{"formula": "the gas-phase dissociation BMe2(acac)⁻ → BMe(acac)⁻ + CH3", "case": "acac: acetylacetonato", "xc": "ωB97M-V//ωB97X-D3(BJ)", "remark": "not checked against measurements", "ΔE of dissociation at 0 K [eV]": 2.93}